{"formula": "clean Ir(111) surface", "case": "surface Ir atom (bonded to 9 Ir, and to N of the adsorbate; 0.1 Å above the adsorbate-free surface's top heavy atom) beside intact adsorbed N2O, coverage 0.98 per nm²", "xc": "RPBE ΔSCF on r2SCAN+rVV10 geometries", "remark": "at best metastable, as a reacted form is lower", "Ir 4f7/2 binding energy (referenced to the Fermi level, calibrated to one measured line) [eV]": 60.76, "Ir 4f7/2 CLS relative to the substrate component [eV]": -0.04}